Simulation summary

We ran DFT (r2SCAN) on monoclinic ZnVO3F in P21/m, #11 and found that its electron effective mass m* is 5.40 m0.
When CuGaSeS in I212121 is calculated with DFT (r2SCAN), the electron effective mass m* is 0.14 m0.
We ran r²SCAN+rVV10 on Cl3F in Cmc21 and found that its electron effective mass m* is 1.50 m0.
We ran DFT (r2SCAN) on cubic Hg3Se2F2 in I213, #199 and found that its electron effective mass m* is 0.28 m0.